Calculated properties

PtNi<sub>2</sub>Te<sub>3</sub>Se<sub>2</sub>S in P1 | MACE-MPA-0 (machine-learned potential) (remark: doubtful: it includes the strain energy of another functional's geometry) | formation energy: -0.27 eV atom⁻¹
CaCuBN in P4/nmm, neutral Cu vacancy, 32-atom cell, from the pure elements | DFT-HSE06 (remark: doubtful: it includes the strain energy of another functional's geometry) | defect formation energy: 0.65 eV
Al<sub>5</sub>PNAsSb<sub>2</sub> in Cm | DFT-PBEsol (remark: doubtful: the cell and its end members may not have kept one structure) | formation energy referenced to the Imm2 phases of Al<sub>5</sub>P<sub>2</sub>AsSb<sub>2</sub> and Al<sub>5</sub>N<sub>2</sub>AsSb<sub>2</sub>: 66.48 meV per atom
AlB2-type HfB2 in P6/mmm, Mn substituting for Hf, 1 in 8 | DFT-r2SCAN | ΔE<sub>sub</sub>: 2.95 eV
NpTe in Fm-3m | DFT-r2SCAN | density of states N(E) averaged over approximately E<sub>F</sub> ± 0.4 eV: 1.673 states/eV per atom | spin polarisation of the electronic states near the Fermi level: 73.97 % | largest atomic spin magnetic moment: 4.110 μ_B
Nb<sub>3</sub>W<sub>3</sub>PtAl in R3 | r2SCAN+rVV10 (remark: doubtful: it includes the strain energy of another functional's geometry) | formation energy: -0.15 eV atom⁻¹
Sc<sub>2</sub>SbSe in Pnma, Sn substitutional on Sb (Sn<sub>Sb</sub>), 1 in 8 | DFT-r2SCAN | unit cell dimension a: 6.845 Å | cell length b: 4.028 Å | cell length c: 13.61 Å | average nearest-neighbor distance at the 7-coordinate dopant site: 2.988 Å | lattice volume change on a per-atom basis: 0.193 %
ScPS4 in P-1 | r2SCAN+D3(BJ) | conduction-band effective mass: 0.99 m₀
Li<sub>2</sub>CeN<sub>2</sub> in P-3m1, (10-11)-oriented surface, 8.0 Å film | DFT-PBEsol | calculated VBM–CBM gap: 1.28 eV
D022 VAl<sub>3</sub> in I4/mmm, Hf substitutional on vanadium (Hf<sub>V</sub>), 1 in 9 | r2SCAN+rVV10 | density of states N(E) averaged over approximately E<sub>F</sub> ± 0.4 eV: 0.271 states/eV per atom
WSSe in Pnma | r2SCAN+D3(BJ) | hole conductivity effective mass (directional harmonic mean): 0.755 m₀
Nb<sub>3</sub>Ni<sub>5</sub>Sb<sub>5</sub> in C2 | DFT-r2SCAN | unit cell dimension a: 13.04 Å | cell length b: 5.944 Å | cell length c: 9.237 Å